First-principles data

formula	case	theory	remark	result
Sn-O bond breaking by acid hydrolysis (H3O⁺, aqueous) in the Sn(OH)F2-OSn(OH)3 cluster model of SnO2	3 further explicit waters, etchant at 1 mol/L, hydrolysis	ωB97M-V/SMD//B3LYP-D4	this method missed its lab check; the change with temperature is unreliable; the metal has fewer neighbors than in many solids, so may react far more easily than its film; the metal may hold too few waters; ωB97M-V's barriers on metals are below measured ones; forms with a further bridge, which can be much lower, were left out	activation free energy at 80 °C (largest rise from the reactants or any earlier minimum) 63.5 kJ/mol; common logarithm of the transition-state theory (TST) rate per bond per second in 1 molar etchant at 80 °C 3.5; activation free energy at 160 °C (largest rise from the reactants or any earlier minimum) 65.1 kJ/mol; common logarithm of the transition-state theory (TST) rate per bond per second in 1 molar etchant at 160 °C 5.1
the aqueous oxidation of the Si-H bond of Si(SiH3)3-H (a cluster model of silicon) by H2O2	6 further explicit waters, etchant at 1 mol/L, one-step oxidation	ωB97M-V/SMD//B3LYP-D4	this method missed its lab check; the change with temperature is unreliable	activation free energy at 80 °C (largest rise from the reactants or any earlier minimum) 157.2 kJ/mol; common logarithm of the transition-state theory (TST) rate per bond per second in 1 molar etchant at 80 °C -10.4
aqueous cleavage of the Si-C bond of Si(OH)2-CH2 in the ring Si(OH)2CH2(SiH2CH2)2 (a cluster model of SiC or SiCO) by HF2⁻	3 further explicit waters, etchant at 1 mol/L, associative path	ωB97M-V/SMD//B3LYP-D4	this method missed its lab check; the change with temperature is unreliable	activation free energy at 80 °C (largest rise from the reactants or any earlier minimum) 164.2 kJ/mol; common logarithm of the transition-state theory (TST) rate per bond per second in 1 molar etchant at 80 °C -11.4
Si–C bond cleavage by H3PO4 in the low-k organosilicate cluster model Si(OSiH3)2(OH)-CH3 in aqueous solution	3 further explicit waters, etchant at 1 mol/L, direct path with no adduct	ωB97M-V/SMD//B3LYP-D4	this method missed its lab check; the change with temperature is unreliable	activation free energy at 80 °C (largest rise from the reactants or any earlier minimum) 203.0 kJ/mol; common logarithm of the transition-state theory (TST) rate per bond per second in 1 molar etchant at 80 °C -17.2; activation free energy at 160 °C (largest rise from the reactants or any earlier minimum) 222.0 kJ/mol; common logarithm of the transition-state theory (TST) rate per bond per second in 1 molar etchant at 160 °C -13.8
breaking of the silicon-oxygen (Si-O) bond of Si(CF3)(OH)2-OSiH3, a cluster model of a low-k film or a silane monolayer, by HF in water	3 further explicit waters, etchant at 1 mol/L, associative path	ωB97M-V/SMD//B3LYP-D4	this method missed its lab check; the change with temperature is unreliable	activation free energy at 80 °C (largest rise from the reactants or any earlier minimum) 40.0 kJ/mol; common logarithm of the transition-state theory (TST) rate per bond per second in 1 molar etchant at 80 °C 6.9
aqueous oxidation of the Ge-Ge bond of Ge(OGeH3)3-GeH3 (a cluster model of germanium under its native oxide) by peracetic acid	3 further explicit waters, etchant at 1 mol/L, multistep oxidation	ωB97M-V/SMD//B3LYP-D4	this method missed its lab check; the change with temperature is unreliable; B3LYP-D4 and ωB97M-V disagree, so the saddle may be misplaced; ωB97M-V's barriers for Ge and SiGe are far above those from measured etch rates	activation free energy at 80 °C (largest rise from the reactants or any earlier minimum) 117.0 kJ/mol; common logarithm of the transition-state theory (TST) rate per bond per second in 1 molar etchant at 80 °C -4.4
wet-etch scission of the Si-N bond in the silicon-rich nitride cluster Si(SiH3)3-NHSiH3 by H3PO4	3 further explicit waters, etchant at 1 mol/L, direct path with no adduct	ωB97M-V/SMD//B3LYP-D4	this method missed its lab check; the change with temperature is unreliable; rough, as its top isn't a saddle; ωB97M-V's Si-N barriers are far below those from measured etch rates	activation free energy at 80 °C (largest rise from the reactants or any earlier minimum) 67.8 kJ/mol; common logarithm of the transition-state theory (TST) rate per bond per second in 1 molar etchant at 80 °C 2.8; activation free energy at 160 °C (largest rise from the reactants or any earlier minimum) 84.1 kJ/mol; common logarithm of the transition-state theory (TST) rate per bond per second in 1 molar etchant at 160 °C 2.8
attack of acetic acid on the Si-N bond of the silicon nitride model cluster Si(NHSiH3)2(OH)-NHSiH3 in aqueous solution, cleaving that bond	3 further explicit waters, etchant at 1 mol/L, associative path	ωB97M-V/SMD//B3LYP-D4	this method missed its lab check; the change with temperature is unreliable; ωB97M-V's Si-N barriers are far below those from measured etch rates	activation free energy at 80 °C (largest rise from the reactants or any earlier minimum) 66.0 kJ/mol; common logarithm of the transition-state theory (TST) rate per bond per second in 1 molar etchant at 80 °C 3.1
Si-Si bond oxidation in an aqueous medium with HO2⁻ as the oxidant (silicon represented by a SiH2(SiH3)-SiH3 cluster)	no further explicit waters, etchant at 1 mol/L, multistep oxidation	ωB97M-V/SMD//B3LYP-D4	this method missed its lab check; the change with temperature is unreliable; with so few waters the barrier may be far off	activation free energy at 80 °C (largest rise from the reactants or any earlier minimum) 35.7 kJ/mol; common logarithm of the transition-state theory (TST) rate per bond per second in 1 molar etchant at 80 °C 7.6
aqueous cleavage of the Si-Si bond of SiH(OSiH3)(SiH3)-SiH3 (a cluster model of silicon's native oxide) by HF2⁻ with NH4⁺	3 further explicit waters, etchant at 1 mol/L, its parts already together, associative path	ωB97M-V/SMD//B3LYP-D4	this method missed its lab check; the change with temperature is unreliable; B3LYP-D4 and ωB97M-V disagree, so the saddle may be misplaced	activation free energy at 80 °C (largest rise from the reactants or any earlier minimum) 90.0 kJ/mol; log10 of the Eyring rate constant per bond (s⁻¹) at 80 °C and 1 M preassociated etchant -0.4
aqueous-phase Si–Br bond breaking induced by the HF2⁻ ion in Si(SiH3)3–Br (model cluster for halogen-etched silicon)	no further explicit waters, etchant at 1 mol/L, associative path	ωB97M-V/SMD//B3LYP-D4	this method missed its lab check; the change with temperature is unreliable; rough, as its top isn't a saddle; with so few waters the barrier may be far off	activation free energy at 80 °C (largest rise from the reactants or any earlier minimum) 28.3 kJ/mol; common logarithm of the transition-state theory (TST) rate per bond per second in 1 molar etchant at 80 °C 8.7
AlCl2(H2O)-SbH2 + Br2 reaction in water (Al–Sb bond oxidation, cluster model of AlSb)	3 further explicit waters, etchant at 1 mol/L, one-step oxidation	ωB97M-V/SMD//B3LYP-D4	this method missed its lab check; the change with temperature is unreliable; rough, as its top isn't a saddle; the metal has fewer neighbors than in many solids, so may react far more easily than its film; the metal may hold too few waters; ωB97M-V's barriers on metals are below measured ones	activation free energy at 80 °C (largest rise from the reactants or any earlier minimum) 19.7 kJ/mol; common logarithm of the transition-state theory (TST) rate per bond per second in 1 molar etchant at 80 °C 9.9
aqueous HF/H3O⁺ cleavage of the Ge–Ge bond in Ge(GeH3)2(OH)–GeH3, a cluster model for germanium	3 further explicit waters, etchant at 1 mol/L, its parts already together, associative path	ωB97M-V/SMD//B3LYP-D4	this method missed its lab check; the change with temperature is unreliable; ωB97M-V's barriers for Ge and SiGe are far above those from measured etch rates	activation free energy at 80 °C (largest rise from the reactants or any earlier minimum) 155.7 kJ/mol; log10 of the Eyring rate constant per bond (s⁻¹) at 80 °C and 1 M preassociated etchant -10.2
aqueous oxidation of the Ge-Ge bond of Ge(OGeH3)2(GeH3)-GeH3 (a cluster model of germanium under its native oxide) by HO2⁻	3 further explicit waters, etchant at 1 mol/L, multistep oxidation	ωB97M-V/SMD//B3LYP-D4	this method missed its lab check; the change with temperature is unreliable; ωB97M-V's barriers for Ge and SiGe are far above those from measured etch rates	activation free energy at 80 °C (largest rise from the reactants or any earlier minimum) 85.3 kJ/mol; common logarithm of the transition-state theory (TST) rate per bond per second in 1 molar etchant at 80 °C 0.2
the aqueous cleavage of the Si-N bond of Si(CH3)(NH2)2-NHSiH3 (a cluster model of SiCN) by H2F3⁻	3 further explicit waters, etchant at 1 mol/L, associative path	ωB97M-V/SMD//B3LYP-D4	this method missed its lab check; the change with temperature is unreliable; probably overstates the barrier, as another protonated group would leave first; ωB97M-V's Si-N barriers are far below those from measured etch rates	activation free energy at 80 °C (largest rise from the reactants or any earlier minimum) 35.7 kJ/mol; common logarithm of the transition-state theory (TST) rate per bond per second in 1 molar etchant at 80 °C 7.6
H3PO4-promoted aqueous-phase hydrolysis of the Ge-Si linkage in the Ge(SiH3)3-SiH3 cluster representing SiGe	3 further explicit waters, etchant at 1 mol/L, direct path with no adduct	ωB97M-V/SMD//B3LYP-D4	this method missed its lab check; the change with temperature is unreliable; ωB97M-V's barriers for Ge and SiGe are far above those from measured etch rates	activation free energy at 80 °C (largest rise from the reactants or any earlier minimum) 208.7 kJ/mol; common logarithm of the transition-state theory (TST) rate per bond per second in 1 molar etchant at 80 °C -18.0; activation free energy at 160 °C (largest rise from the reactants or any earlier minimum) 222.1 kJ/mol; common logarithm of the transition-state theory (TST) rate per bond per second in 1 molar etchant at 160 °C -13.8
B–O bond cleavage in B(OH)2-OSi(OH)3 (a borosilicate glass cluster model) by OH⁻ in aqueous solution	4 further explicit waters, etchant at 1 mol/L, associative path	ωB97M-V/SMD//B3LYP-D4	this method missed its lab check; the change with temperature is unreliable	activation free energy at 80 °C (largest rise from the reactants or any earlier minimum) 40.8 kJ/mol; common logarithm of the transition-state theory (TST) rate per bond per second in 1 molar etchant at 80 °C 6.8
Si–O bond cleavage in Si(OH)F2-OSi(OH)3 (SiO2 cluster model) by two HF molecules in aqueous solution	3 further explicit waters, etchant at 1 mol/L, its parts already together, associative path	ωB97M-V/SMD//B3LYP-D4	this method missed its lab check; the change with temperature is unreliable	activation free energy at 80 °C (largest rise from the reactants or any earlier minimum) 45.1 kJ/mol; log10 of the Eyring rate constant per bond (s⁻¹) at 80 °C and 1 M preassociated etchant 6.2
OH⁻-mediated Si–N bond breaking with N(CH3)4⁺ participation in the SiCN model compound Si(CH3)2(NH2)-NHSiH3 in water	3 further explicit waters, etchant at 1 mol/L, its parts already together, associative path	ωB97M-V/SMD//B3LYP-D4	this method missed its lab check; the change with temperature is unreliable; ωB97M-V's Si-N barriers are far below those from measured etch rates	activation free energy at 80 °C (largest rise from the reactants or any earlier minimum) 91.5 kJ/mol; log10 of the Eyring rate constant per bond (s⁻¹) at 80 °C and 1 M preassociated etchant -0.7
HF/H3PO4-induced Si–N scission in Si(CH3)(OH)2-NHSiH3 (a cluster mimicking SiCN) in aqueous medium	3 further explicit waters, etchant at 1 mol/L, its parts already together, associative path	ωB97M-V/SMD//B3LYP-D4	this method missed its lab check; the change with temperature is unreliable; ωB97M-V's Si-N barriers are far below those from measured etch rates	activation free energy at 80 °C (largest rise from the reactants or any earlier minimum) 47.4 kJ/mol; log10 of the Eyring rate constant per bond (s⁻¹) at 80 °C and 1 M preassociated etchant 5.9; activation free energy at 160 °C (largest rise from the reactants or any earlier minimum) 65.2 kJ/mol; log10 of the Eyring rate constant per bond (s⁻¹) at 160 °C and 1 M preassociated etchant 5.1
aqueous cleavage of the In-O bond of In(OH)2(H2O)-OZn(OH)(H2O)2 (a cluster model of an oxide of In, Ga, Zn or Sn, such as IGZO or ITO) by oxalic acid	3 further explicit waters, etchant at 1 mol/L, a path on which the metal first binds the new group	ωB97M-V/SMD//B3LYP-D4	this method missed its lab check; the change with temperature is unreliable; the metal has fewer neighbors than in many solids, so may react far more easily than its film; the metal may hold too few waters; ωB97M-V's barriers on metals are below measured ones; forms with a further bridge, which can be much lower, were left out	activation free energy at 80 °C (largest rise from the reactants or any earlier minimum) 51.4 kJ/mol; common logarithm of the transition-state theory (TST) rate per bond per second in 1 molar etchant at 80 °C 5.3
the aqueous cleavage of the Ge-Ge bond of GeH-Ge at a corner of a ten-atom cage cut from germanium and capped with H, as on a (111) face (a cluster model of germanium) by HF	3 further explicit waters, etchant at 1 mol/L, dissociative path	ωB97M-V/SMD//B3LYP-D4	this method missed its lab check; the change with temperature is unreliable; ωB97M-V's barriers for Ge and SiGe are far above those from measured etch rates	activation free energy at 80 °C (largest rise from the reactants or any earlier minimum) 185.2 kJ/mol; common logarithm of the transition-state theory (TST) rate per bond per second in 1 molar etchant at 80 °C -14.5
acid-assisted Si–H hydrolysis of SiH3-H in water (acid: H3O⁺)	3 further explicit waters, etchant at 1 mol/L, direct path with no adduct	ωB97M-V/SMD//B3LYP-D4	this method missed its lab check; the change with temperature is unreliable; probably too high, as the hydronium must stay beside the bond	activation free energy at 80 °C (largest rise from the reactants or any earlier minimum) 139.9 kJ/mol; common logarithm of the transition-state theory (TST) rate per bond per second in 1 molar etchant at 80 °C -7.8; activation free energy at 160 °C (largest rise from the reactants or any earlier minimum) 152.8 kJ/mol; common logarithm of the transition-state theory (TST) rate per bond per second in 1 molar etchant at 160 °C -5.5
NH3-assisted hydrolysis of the Si–N bond in the silicon nitride cluster model Si(NH2)F2-NHSiH3 in aqueous solution	3 further explicit waters, etchant at 1 mol/L, associative path	ωB97M-V/SMD//B3LYP-D4	this method missed its lab check; the change with temperature is unreliable; ωB97M-V's Si-N barriers are far below those from measured etch rates	activation free energy at 80 °C (largest rise from the reactants or any earlier minimum) 51.2 kJ/mol; common logarithm of the transition-state theory (TST) rate per bond per second in 1 molar etchant at 80 °C 5.3
the aqueous cleavage of the Zn-O bond of Zn(OH)(H2O)2-OZn(OH)(H2O)2 (a cluster model of an oxide of In, Ga, Zn or Sn, such as IGZO or ITO) by acid hydrolysis with H3O⁺	3 further explicit waters, etchant at 1 mol/L, hydrolysis	ωB97M-V/SMD//B3LYP-D4	this method missed its lab check; the change with temperature is unreliable; the metal has fewer neighbors than in many solids, so may react far more easily than its film; the metal may hold too few waters; ωB97M-V's barriers on metals are below measured ones; forms with a further bridge, which can be much lower, were left out	activation free energy at 80 °C (largest rise from the reactants or any earlier minimum) 35.9 kJ/mol; common logarithm of the transition-state theory (TST) rate per bond per second in 1 molar etchant at 80 °C 7.6; activation free energy at 160 °C (largest rise from the reactants or any earlier minimum) 36.6 kJ/mol; common logarithm of the transition-state theory (TST) rate per bond per second in 1 molar etchant at 160 °C 8.5
NH3-promoted aqueous-phase hydrolysis of the Ge-Si linkage in the Ge(SiH3)3-SiH3 cluster representing SiGe	3 further explicit waters, etchant at 1 mol/L, direct path with no adduct	ωB97M-V/SMD//B3LYP-D4	this method missed its lab check; the change with temperature is unreliable; ωB97M-V's barriers for Ge and SiGe are far above those from measured etch rates	activation free energy at 80 °C (largest rise from the reactants or any earlier minimum) 196.8 kJ/mol; common logarithm of the transition-state theory (TST) rate per bond per second in 1 molar etchant at 80 °C -16.2
aqueous cleavage of the Si-O bond of Si(OH)3-OGe(OH)3 (a cluster model of SiGe's oxide) by OH⁻ with N(CH3)4⁺	3 further explicit waters, etchant at 1 mol/L, its parts already together, associative path	ωB97M-V/SMD//B3LYP-D4	this method missed its lab check; the change with temperature is unreliable	activation free energy at 80 °C (largest rise from the reactants or any earlier minimum) 44.3 kJ/mol; log10 of the Eyring rate constant per bond (s⁻¹) at 80 °C and 1 M preassociated etchant 6.3
the aqueous cleavage of the Si-O bond of Si(OH)2F-OSiH3 (a cluster model of SiO2) by F⁻	1 further explicit water, etchant at 1 mol/L, associative path	ωB97M-V/SMD//B3LYP-D4	this method missed its lab check; the change with temperature is unreliable; with so few waters the barrier may be far off	activation free energy at 80 °C (largest rise from the reactants or any earlier minimum) 65.1 kJ/mol; common logarithm of the transition-state theory (TST) rate per bond per second in 1 molar etchant at 80 °C 3.2
aqueous OH⁻ attack on the Si-H bond of Si(SiH3)2(OH)-H, a cluster model of silicon, in the presence of N(CH3)4⁺	3 further explicit waters, etchant at 1 mol/L, its parts already together, associative path	ωB97M-V/SMD//B3LYP-D4	this method missed its lab check; the change with temperature is unreliable; rough, as its top isn't a saddle	activation free energy at 80 °C (largest rise from the reactants or any earlier minimum) 60.6 kJ/mol; log10 of the Eyring rate constant per bond (s⁻¹) at 80 °C and 1 M preassociated etchant 3.9
Si-C bond oxidation of the low-k SiCOH model cluster Si(OSiH3)(OH)2-CH3 by aqueous H2O2/F⁻	3 further explicit waters, etchant at 1 mol/L, its parts already together, multistep oxidation	ωB97M-V/SMD//B3LYP-D4	this method missed its lab check; the change with temperature is unreliable	activation free energy at 80 °C (largest rise from the reactants or any earlier minimum) 169.0 kJ/mol; log10 of the Eyring rate constant per bond (s⁻¹) at 80 °C and 1 M preassociated etchant -12.1
acid hydrolysis of the Si–N bond in the silicon nitride cluster model Si(OH)3-NHSiH3 by H3O⁺ in aqueous solution	no further explicit waters, etchant at 1 mol/L, associative path	ωB97M-V/SMD//B3LYP-D4	this method missed its lab check; the change with temperature is unreliable; with so few waters the barrier may be far off; ωB97M-V's Si-N barriers are far below those from measured etch rates	activation free energy at 80 °C (largest rise from the reactants or any earlier minimum) 53.4 kJ/mol; common logarithm of the transition-state theory (TST) rate per bond per second in 1 molar etchant at 80 °C 5.0; activation free energy at 160 °C (largest rise from the reactants or any earlier minimum) 54.1 kJ/mol; common logarithm of the transition-state theory (TST) rate per bond per second in 1 molar etchant at 160 °C 6.4
aqueous-phase reaction of HF2⁻ with Ge(GeH3)(OH)2-GeH3 (Ge cluster model) that breaks the Ge-Ge bond	3 further explicit waters, etchant at 1 mol/L, associative path	ωB97M-V/SMD//B3LYP-D4	this method missed its lab check; the change with temperature is unreliable; ωB97M-V's barriers for Ge and SiGe are far above those from measured etch rates	activation free energy at 80 °C (largest rise from the reactants or any earlier minimum) 122.2 kJ/mol; common logarithm of the transition-state theory (TST) rate per bond per second in 1 molar etchant at 80 °C -5.2